Calculated properties

We ran r2SCAN+rVV10 on the (011) surface plane of BaCdO$_2$ [Pnma] and found that its surface energy is 1.1 J m-2.
We ran ΔSCF with r2SCAN (spin-purified singlet) on hBN:C,O [C_B at (1,1) + C_N at (0,0), (1,0) + O_N at (0,-1), strain ε = (+3%, +3%)] and found that its zero-phonon transition energy is 2.766 eV.
We ran HSE on InGa$_3$Se$_4$ [P3m1] and found that its computed band gap is 1.5 eV.
We ran HSE on Na$_2$Pt$_2$O$_3$ [P4$_1$2$_1$2] and found that its computed band gap is 2.6 eV.
We ran r²SCAN on MgZnO$_2$ [Pmmn] and found that its ρ is 5.31 g/cm^3, its energy relative to competing phases is 49 meV/atom and its atomisation energy per atom is 4.47 eV/atom.
We ran r²SCAN on WReSi$_3$ [P4/nmm] and found that its formation energy from the elements is -0.2 eV/atom.
We ran r2SCAN+rVV10 on the (0001) surface of AcSBr [R-3m] and found that its surface energy is 0.2 J m-2.
We ran HSE06 with charge correction, and PBE+U band edges corrected to HSE06 on the strontium defect in GaN and found that its transition level referenced to the VBM is 1.083 eV.
We ran r2SCAN+rVV10 on the (01$\bar{1}$5) surface plane of BiSCl [R$\bar{3}$m] (remark: perhaps lowered by a distortion) and found that its surface energy is 0.3 J m-2.
We ran r2SCAN+rVV10 on ScZr$_2$Po$_6$ [P$\bar{3}$1m] and found that its mean atomic volume is 33 Å^3/atom.
We ran r²SCAN on Ba4Pt3Au [P-3m1] and found that its computed band gap is 0.0 eV.
When Na$_2$ThAs$_2$ [Pnma] is calculated with r²SCAN, the formation energy from the elements is -0.9 eV/atom.